Computed values

LiTiVN3 in Imm2, orthorhombic was studied in DFT-PBEsol, where its volumetric mass density equals 4.78 g/cm^3, its E_hull (compound itself excluded from the hull) equals 32 meV/atom and its density of states at the Fermi level equals 0.30 per eV per atom. Within DFT-r2SCAN, AgBe3AlO5 in P-3m1 is found to have a volumetric mass density of 4.75 g/cm^3, an E_hull (compound itself excluded from the hull) of 23 meV/atom and an E_coh of 5.84 eV per atom. Sn(PF6)2 in Fd-3m was studied in HSE06+D3, where its volumetric mass density equals 2.68 g/cm^3 and its E_hull (compound itself excluded from the hull) equals 66 meV/atom. Within r2SCAN+rVV10, LiAgIn2Te4 in I-4, tetragonal is found to have a volumetric mass density of 5.38 g/cm^3, an E_hull (compound itself excluded from the hull) of 1 meV/atom and an E_coh of 3.05 eV per atom. Pa2PbC in P-3m1, trigonal was studied in DFT-r2SCAN, where its volumetric mass density equals 12.98 g/cm^3, its E_hull (compound itself excluded from the hull) equals 36 meV/atom, its E_coh equals 6.15 eV per atom and its density of states at the Fermi level equals 1.01 per eV per atom. Within DFT-r2SCAN, Ba2InUS6 in P2_1/c, monoclinic is found to have a volumetric mass density of 5.22 g/cm^3, an E_hull (compound itself excluded from the hull) of 19 meV/atom and an E_coh of 4.75 eV per atom. Within r2SCAN+rVV10, AgAl2SbTe2 in I-4m2, tetragonal is found to have a volumetric mass density of 4.98 g/cm^3, an E_hull (compound itself excluded from the hull) of 22 meV/atom and an E_coh of 3.40 eV per atom. Within DFT-r2SCAN, Hf2Sn4Ta2O13 in C222_1, orthorhombic is found to have a volumetric mass density of 7.64 g/cm^3, an E_hull (compound itself excluded from the hull) of 62 meV/atom and an E_coh of 6.34 eV per atom. Within r2SCAN+U, AlV3O6F2 in C2/m, monoclinic is found to have a volumetric mass density of 4.14 g/cm^3 and an E_hull (compound itself excluded from the hull) of 11 meV/atom. Ta3Ge in Cmcm was studied in DFT-r2SCAN, where its volumetric mass density equals 14.72 g/cm^3, its E_hull (compound itself excluded from the hull) equals 54 meV/atom, its E_coh equals 7.21 eV per atom and its density of states at the Fermi level equals 0.44 per eV per atom. Measurements on Ta3Ge (Fe3P type, I-4) find a density of 14.83 g/cm³ (X-ray density, X-ray powder diffraction). Within DFT-r2SCAN, RbTaO3 in R3m is found to have a volumetric mass density of 7.87 g/cm^3, an E_hull (compound itself excluded from the hull) of 21 meV/atom and an E_coh of 6.28 eV per atom. BiInS2 in R-3m, rhombohedral was studied in optB86b-vdW, where its volumetric mass density equals 6.22 g/cm^3, its E_hull (compound itself excluded from the hull) equals 58 meV/atom and its density of states at the Fermi level equals 0.01 per eV per atom.